Computed values

Compound & Symmetry & Theory & Result \\
\hline
Nb$_{3}$Rh$_{4}$Cu & Pmma & r2SCAN meta-GGA & minimum Nb–Rh interatomic distance 2.63 Å; minimum Rh–Cu interatomic distance 2.70 Å \\
Y2Pt4InAl3 & P-4m2 & r2SCAN meta-GGA & minimum Pt–Al interatomic distance 2.42 Å; minimum Pt–In interatomic distance 2.67 Å; minimum Y–Pt interatomic distance 3.13 Å \\
Tl8HgO4 & C2/m & r2SCAN+rVV10 & minimum Tl–O interatomic distance 2.48 Å; minimum Tl–Hg interatomic distance 3.24 Å \\
Na4LaAc3Te8 & R-3m & r2SCAN+rVV10 & minimum La–Te interatomic distance 3.25 Å; minimum Na–Te interatomic distance 3.27 Å; minimum Ac–Te interatomic distance 3.32 Å \\
Sc$_{2}$Br$_{3}$Cl & C2/m & r2SCAN+rVV10 & minimum Sc–Cl interatomic distance 2.61 Å; minimum Sc–Br interatomic distance 2.70 Å \\
Zn$_{2}$AsCl & I-42d & r2SCAN meta-GGA & minimum Zn–As interatomic distance 2.36 Å; minimum Zn–Cl interatomic distance 2.61 Å \\
TaCrMnGa & F-43m & r2SCAN meta-GGA & minimum Cr–Ga interatomic distance 2.61 Å; minimum Ta–Mn interatomic distance 2.61 Å \\
Mn$_{2}$HfAl & Fm-3m & r2SCAN meta-GGA & minimum Mn–Al interatomic distance 2.72 Å; minimum Mn–Hf interatomic distance 2.72 Å \\
Nb$_{5}$Ir$_{4}$Pt & P4/mmm & r2SCAN meta-GGA & minimum Nb–Ir interatomic distance 2.78 Å; closest Pt–Pt contact distance 2.85 Å \\
Pd$_{7}$Cu$_{2}$Au$_{3}$ & Fmmm & r2SCAN meta-GGA & minimum Cu–Au interatomic distance 2.71 Å; closest Pd–Pd contact distance 2.72 Å; minimum Pd–Au interatomic distance 2.75 Å \\
SrCo$_{3}$P$_{2}$ & C2/m & r2SCAN meta-GGA & minimum Co–P interatomic distance 2.17 Å; minimum Sr–P interatomic distance 3.12 Å \\
Li$_{4}$AgCu$_{3}$F$_{12}$ & Im-3 & r2SCAN meta-GGA & minimum Cu–F interatomic distance 1.85 Å; minimum Li–F interatomic distance 1.99 Å; minimum Ag–F interatomic distance 2.66 Å \\
MgRhPd$_{6}$ & P4/mmm & r2SCAN meta-GGA & closest Pd–Pd contact distance 2.75 Å; minimum Rh–Pd interatomic distance 2.75 Å; minimum Mg–Pd interatomic distance 2.76 Å \\
GdPtSbO6 & P312 & r2SCAN meta-GGA & minimum Sb–O interatomic distance 2.00 Å; minimum Pt–O interatomic distance 2.01 Å; minimum Gd–O interatomic distance 2.33 Å \\
Ag5SiO4 & Pnnm & r2SCAN meta-GGA & minimum Si–O interatomic distance 1.64 Å; minimum Ag–O interatomic distance 2.30 Å \\
CuAu$_{6}$Zn$_{2}$ & C2/m & r2SCAN meta-GGA & minimum Cu–Au interatomic distance 2.65 Å; minimum Au–Zn interatomic distance 2.67 Å \\